First-principles data

crystal & case & theory & remark & one-third of the trace of the ¹⁷O hyperfine tensor [MHz] & principal value of A(¹⁷O) with the smallest magnitude [MHz] & ¹⁷O hyperfine tensor eigenvalue of second-largest magnitude [MHz] & principal ¹⁷O hyperfine coupling constant of largest magnitude [MHz] \\
\hline
melt-quenched amorphous InGaZnO4 (quench rate 270 K/ps) & O atom (neighbours Ga at 1.90 Å (which has 3 O), Zn at 1.97 Å (5 O), Ga at 2.02 Å (4 O), In at 2.19 Å (6 O); 3.03 Å from the defect) at an O vacancy (charge +1; the missing O was bonded to 2 In and 1 Ga; nearest metals Ga at 1.8 Å, In at 2.0 Å, In at 2.5 Å, Ga at 3.5 Å and In at 3.5 Å) & HSE06 on r²SCAN geometries & not checked against measurements; a learned potential made the glass; this form is never the stable one in HSE06 & -50.9 & -42.0 & -42.4 & -68.3 \\